[r²SCAN on HSE06 geometries] wurtzite AlN in P63mc, Fe on Al's site, charge -1, spin 2, about Cs symmetry, nucleus: Fe with 4 N at 2.02 to 2.08 Å, part of the defect and with the most spin (remark: transition-metal guests' couplings missed their lab check; the orbital term is left out, and may be large): isotropic hyperfine constant a of iron-57 = -10.1 MHz, iron-57 axial hyperfine constant (A∥ − A_iso)/2 = 5.26 MHz